Simulation summary

Mg2ZrIr3(010) surface [Cmmm], 20.1 Å slab | DFT-PBEsol | surface energy: 2.32 J/m2
PdAuCuSn4 [P2/m] | hybrid DFT (HSE06) | formation energy: -0.22 eV/atom